First-principles data

La3Pd4Ge4 [Immm], r2SCAN structure, axes a < b < c
functional: r²SCAN+SOC + Boltzmann transport with a constant mean free path
remark: not checked against measurements
transverse orbital magnetoresistance Δρ/ρ at Bλ = 100 T nm (averaged over three axes): 2.7 %
transverse orbital magnetoresistance Δρ/ρ at Bλ = 1000 T nm (averaged over three axes): 71 %
longitudinal orbital magnetoresistance Δρ/ρ at Bℓ = 100 T nm, averaged over three axes: 0.89 %
longitudinal orbital magnetoresistance Δρ/ρ at Bℓ = 1000 T nm, averaged over three axes: 15 %

Ir3Zr5 [P63/mcm, hexagonal], r2SCAN-optimized geometry
functional: PBEsol + Boltzmann transport with a constant mean free path
remark: not checked against measurements
transverse orbital magnetoresistance Δρ/ρ at Bλ = 100 T nm (averaged over three axes): 5.4 %
transverse orbital magnetoresistance Δρ/ρ at Bλ = 1000 T nm (averaged over three axes): 97 %
longitudinal orbital magnetoresistance Δρ/ρ at Bℓ = 100 T nm, averaged over three axes: 3.0 %
longitudinal orbital magnetoresistance Δρ/ρ at Bℓ = 1000 T nm, averaged over three axes: 37 %

LaAuAl3 [I4mm], r2SCAN structure
functional: LAK + Boltzmann transport with a constant mean free path
remark: not checked against measurements
transverse orbital magnetoresistance Δρ/ρ at Bλ = 100 T nm (averaged over three axes): 0.61 %
transverse orbital magnetoresistance Δρ/ρ at Bλ = 1000 T nm (averaged over three axes): 22 %
longitudinal orbital magnetoresistance Δρ/ρ at Bℓ = 100 T nm, averaged over three axes: 0.20 %
longitudinal orbital magnetoresistance Δρ/ρ at Bℓ = 1000 T nm, averaged over three axes: 7.0 %

GaPd2Ca2 [C2/c, monoclinic], r²SCAN geometry, b < c < a setting
functional: r²SCAN+SOC + Boltzmann transport with a constant mean free path
remark: not checked against measurements
transverse orbital magnetoresistance Δρ/ρ at Bλ = 100 T nm (averaged over three axes): 2.5 %
transverse orbital magnetoresistance Δρ/ρ at Bλ = 1000 T nm (averaged over three axes): 50 %
longitudinal orbital magnetoresistance Δρ/ρ at Bℓ = 100 T nm, averaged over three axes: 1.2 %
longitudinal orbital magnetoresistance Δρ/ρ at Bℓ = 1000 T nm, averaged over three axes: 25 %

MnP-type WP [Pnma], r2SCAN structure, axes b < a < c
functional: r²SCAN+SOC + Boltzmann transport with a constant mean free path
remark: not checked against measurements
transverse orbital magnetoresistance Δρ/ρ at Bλ = 100 T nm (averaged over three axes): 0.95 %
transverse orbital magnetoresistance Δρ/ρ at Bλ = 1000 T nm (averaged over three axes): 29 %
longitudinal orbital magnetoresistance Δρ/ρ at Bℓ = 100 T nm, averaged over three axes: 0.46 %
longitudinal orbital magnetoresistance Δρ/ρ at Bℓ = 1000 T nm, averaged over three axes: 10 %

Al3Hf2 [Fdd2, orthorhombic], r2SCAN-relaxed structure, c < a < b
functional: LAK + Boltzmann transport with a constant mean free path
remark: not checked against measurements
transverse orbital magnetoresistance Δρ/ρ at Bλ = 100 T nm (averaged over three axes): 1.6 %
transverse orbital magnetoresistance Δρ/ρ at Bλ = 1000 T nm (averaged over three axes): 44 %
longitudinal orbital magnetoresistance Δρ/ρ at Bℓ = 100 T nm, averaged over three axes: 0.59 %
longitudinal orbital magnetoresistance Δρ/ρ at Bℓ = 1000 T nm, averaged over three axes: 16 %

rock-salt titanium nitride [Fm-3m, cubic], r2SCAN-optimized geometry
functional: r²SCAN + Boltzmann transport with a constant mean free path
remark: not checked against measurements
transverse orbital magnetoresistance Δρ/ρ at Bλ = 100 T nm (averaged over three axes): 0.24 %
transverse orbital magnetoresistance Δρ/ρ at Bλ = 1000 T nm (averaged over three axes): 7.8 %
longitudinal orbital magnetoresistance Δρ/ρ at Bℓ = 100 T nm, averaged over three axes: 0.099 %
longitudinal orbital magnetoresistance Δρ/ρ at Bℓ = 1000 T nm, averaged over three axes: 2.0 %

ZrBr [R-3m], r2SCAN structure
functional: r²SCAN + Boltzmann transport with a constant mean free path
remark: not checked against measurements; without dispersion, so weakly bound layers or chains may lie too far apart; its Fermi surface is small, so slight doping could change this greatly; it has a gap, or nearly one, in some functional, so may be no metal
transverse orbital magnetoresistance Δρ/ρ at Bλ = 100 T nm (averaged over three axes): 1.4 %
transverse orbital magnetoresistance Δρ/ρ at Bλ = 1000 T nm (averaged over three axes): 80 %
longitudinal orbital magnetoresistance Δρ/ρ at Bℓ = 100 T nm, averaged over three axes: 0.55 %
longitudinal orbital magnetoresistance Δρ/ρ at Bℓ = 1000 T nm, averaged over three axes: 4.9 %